Computed values

With WC, we obtain for HAlO2 (space group Pa-3) (started as P213) (remark: doubtful: it includes the strain energy of another functional's geometry) an energy difference ΔE with respect to the Pa$\bar{3}$ phase of 0.08 meV/atom.